tetragonal Ta9O21(AsO4) [I-4, no. 82] / DFT-r2SCAN / mean Bader basin volume (Ta): 9.3 Å³ / mean Bader basin volume (As): 7.3 Å³ / mean Bader basin volume (O): 14.8 Å³
MgAu2Sn [Cmcm] / DFT-r2SCAN / elastic constant (C11): 101 GPa / elastic constant (C12): 73.8 GPa / elastic constant (C13): 86.8 GPa / elastic constant (C22): 108 GPa / elastic constant (C23): 66.2 GPa / elastic constant (C33): 120 GPa
monoclinic Ag4Au2Sn3 [C2/m, no. 12] / DFT-r2SCAN / permittivity at 633 nm (ε1): -12 / permittivity at 633 nm (ε2): 22
K2TlRuCl6 [P-1] / r²SCAN+rVV10 shifted to the HSE06 gap / refractive index at 589 nm (at 32° from b): 1.98 / refractive index at 589 nm (at 45° from c): 2.07 / refractive index at 589 nm (at 44° from a): 2.07
Ba2PtH6 [Cmce] / DFT-r2SCAN / hole mass (along c): 0.38 m_e / hole mass (along b): 0.39 m_e / hole mass (along a): 37 m_e
triclinic TiNb4V [P-1, no. 2] / DFT-r2SCAN / formation energy: 0.05 eV/atom
hexagonal Ni2HfSb [P63/mmc, no. 194] / DFT-r2SCAN / interband ε2 (0.5 eV): 11 / interband ε2 (0.75 eV): 11 / interband ε2 (1 eV): 35 / interband ε2 (1.25 eV): 20 / interband ε2 (1.5 eV): 17 / interband ε2 (2 eV): 18
monoclinic LiNi2P3O10 [P21/m, no. 11] / r²SCAN+U / shear modulus: 62.2 GPa / Young's modulus: 159 GPa / Poisson ratio: 0.28 / density: 3.69 g/cm³ / hydrostatic bulk modulus: 117 GPa / universal anisotropy index: 0.62
monoclinic La2IrCu [P21/m, no. 11] / DFT-r2SCAN / formation energy: -0.54 eV/atom
trigonal La2Ni4GaSi [P-3m1, no. 164] / DFT-r2SCAN / colour CIELAB (L*): 77 / colour CIELAB (a*): 2 / colour CIELAB (b*): 4 / colour CIELAB (C*): 5
tetragonal SrIr2GaSi [P4/nmm, no. 129] / DFT-r2SCAN / bulk modulus: 146 GPa
monoclinic CaNb2O(P4O13)(P2O7) [C2/m, no. 12] / DFT-r2SCAN / electron mass (along b): 0.56 m_e
KYHP3O10 [P-1] / DFT-HSE06 / theoretical band gap: 7.47 eV
monoclinic Cs6H2Br3Cl [C2/m, no. 12] / r²SCAN+rVV10 shifted to the HSE06 gap / refractive index at long wavelengths: 1.63 / electronic permittivity: 2.67 / refractive index at 589 nm: 1.66 / birefringence at long wavelengths: 0.006 / birefringence at 589 nm: 0.007 / Abbe number: 29
LaIn2Bi3 [Cmmm] / DFT-HSE06 / theoretical band gap with spin-orbit coupling: 0.00 eV
monoclinic iodine(I) chloride [P21/c, no. 14] / DFT-HSE06 / theoretical band gap: 2.31 eV
rhombohedral Li6BiSb [R-3m, no. 166] / r²SCAN shifted to the HSE06 gap / refractive index at 589 nm (across c): 3.75 / refractive index at 589 nm (along c): 3.72
orthorhombic HfCo5P2 [Immm, no. 71] / DFT-r2SCAN / states at the Fermi level: 0.50 per eV per atom
monoclinic Yb(OH)2Cl [P21/m, no. 11] / r²SCAN+rVV10 / energy above hull: 0.0 meV/atom / cohesive energy: 4.48 eV/atom / density: 5.94 g/cm³ / formation energy with spin-orbit coupling: -2.178 eV/atom
Zr3Ti3Sn2Si [P-62m] / DFT-r2SCAN / formation energy: -0.67 eV/atom
hexagonal BaIn2Bi2 [P63/mmc, no. 194] / r²SCAN+rVV10 / electrons per atom (filled shells, Ba 5p): 6.0 / band centre from the Fermi level (filled shells, Ba 5p): -14.46 eV / electrons per atom (filled shells, In 5s): 1.2 / band centre from the Fermi level (filled shells, In 5s): -5.81 eV / electrons per atom (filled shells, In 5p): 1.8 / electrons per atom (filled shells, Bi 6s): 1.7
YAlH6 [R-3m] / DFT-HSE06 / theoretical least direct gap: 3.77 eV / theoretical band gap with spin-orbit coupling: 3.07 eV
orthorhombic SrAg2GeSe4 [I222, no. 23] / r²SCAN+rVV10 / elastic constant (C44): 16.4 GPa / elastic constant (C55): 17.3 GPa / elastic constant (C66): 18.8 GPa
BaIr2Sb2 [P21/m] / DFT-r2SCAN / colour CIELAB (L*): 75 / colour CIELAB (a*): 0.00 / colour CIELAB (b*): 11 / colour CIELAB (C*): 11